First-principles data

MgCoCuZn (Pmmm), cell parameters taken from MgRhCuZn / AM05 / net magnetic moment μ: 0.0 μB per atom
MnRh2Ga (Fm-3m), spins tetrahedral / PBEsol / net magnetic moment μ: 0.0 μB per atom
ReSn3S6Se2 (Pm) / LDA / net magnetic moment μ: 0.0 μB per atom
CoPtCu5 (R3m) / PBEsol / net magnetic moment μ: 0.2 μB per atom